Q: What does SevenNet-l3i5 (machine-learned potential) give for Ca₂HfO₄ (I4/mmm)?
A: The formation energy is -3.2 eV/atom.

Task: estimate the PBEsol result for ordered Sn₀.₇₅Si₀.₂₅O₂ (C222).
Answer: formation energy -1.8 eV/atom

Q: What does MACE-MPA-0 (machine-learned potential) give for Sr3PbTi2O9 (P-3m1)?
A: The formation energy is -2.8 eV/atom.

Q: What does r2SCAN give for Ti₄PbC₂Se (P6̄m2)?
A: The formation energy is -1.0 eV/atom.

Task: estimate the LDA result for CaMg₅As₄ (P3̄m1) (remark: doubtful: it includes the strain energy of another functional's geometry).
Answer: formation energy -0.8 eV/atom

Q: What does PBEsol give for Bi₂Ge₂O₇ (Fd3̄m)?
A: The formation energy is -1.5 eV/atom.

Task: estimate the MS2 result for Ta₃TiC₄ (Pm3̄m).
Answer: formation energy -0.7 eV/atom

Task: estimate the r2SCAN result for VCrCo₆ (P6̄m2).
Answer: formation energy 0.1 eV/atom

Q: What does HSE06 give for Zr2Co4MgZn (Amm2)?
A: The formation energy is 0.0 eV/atom.

Q: What does LDA give for Zr₃SnSi (Cmmm) (remark: doubtful: it includes the strain energy of another functional's geometry)?
A: The formation energy is -0.8 eV/atom.

Task: estimate the MACE-MPA-0 (machine-learned potential) result for TiAu2 (P6/mmm).
Answer: formation energy -0.3 eV/atom

Q: What does HSE06 give for CsInZnSe₂ (Cmme)?
A: The formation energy is -0.8 eV/atom.

Task: estimate the PBEsol result for BaSrCaFeO6 (P42/mmc).
Answer: formation energy -2.2 eV/atom

Task: estimate the r2SCAN+rVV10 result for C₅H₃At₂N (Fmm2).
Answer: formation energy 0.1 eV/atom

Task: estimate the r2SCAN result for HgSnBi2 (Pm-3m).
Answer: formation energy 0.2 eV/atom

Q: What does BEEF-vdW give for In₂Ga₄PSb₅ (P3m1)?
A: The formation energy is -0.1 eV/atom.

Q: What does PBEsol give for Mo2CrPtN (P4/mmm)?
A: The formation energy is -0.4 eV/atom.

Q: What does SOGGA give for CsAlSe₂ (C2/c)?
A: The formation energy is -1.1 eV/atom.

Task: estimate the HSE06 result for Li2PtBr6 (Fm-3m).
Answer: formation energy -0.8 eV/atom

Q: What does HSE06 give for Ni₃CuInBi (P3m1) (remark: doubtful: it includes the strain energy of another functional's geometry)?
A: The formation energy is 0.0 eV/atom.

Q: What does MACE-MPA-0 (machine-learned potential) give for Mo₂Ru₃ (I4/mmm)?
A: The formation energy is 0.3 eV/atom.

Task: estimate the r2SCAN result for Co₃NiS₆ (R3̄).
Answer: formation energy -0.5 eV/atom

Task: estimate the PET-OMAD-S+D3(BJ) (machine-learned potential) result for AuScSe₂ (P3m1).
Answer: formation energy -0.9 eV/atom

Q: What does PBEsol give for SrZn2O3 (Immm)?
A: The formation energy is -1.9 eV/atom.

Q: What does PBEsol give for Y₄SeS₂ (R3̄m)?
A: The formation energy is -1.8 eV/atom.

Q: What does r2SCAN+rVV10 give for GeSn₁₀C₃ (R3m) (remark: doubtful: it includes the strain energy of another functional's geometry)?
A: The formation energy is 0.6 eV/atom.

Task: estimate the LDA result for MgSc₂Fe (P4/mmm) (remark: doubtful: it includes the strain energy of another functional's geometry).
Answer: formation energy -0.2 eV/atom

Q: What does HSE06 give for BaAg₂GeSe₄ (I4̄2m)?
A: The formation energy is -0.9 eV/atom.

Task: estimate the r2SCAN result for Ta2MoWCo8 (P-4m2) (remark: doubtful: a missing or small moment may come from starting with too little spin, or none).
Answer: formation energy 0.1 eV/atom

Q: What does mBEEF give for YCu₂Ni₂In (P4̄m2) (remark: doubtful: it includes the strain energy of another functional's geometry)?
A: The formation energy is -0.3 eV/atom.

Task: estimate the rVV10 result for CO2 (Pnma) (started as Pnma).
Answer: formation energy -1.4 eV/atom

Q: What does PBEsol give for Ca₂In₃Cu₂ (C2/m)?
A: The formation energy is -0.3 eV/atom.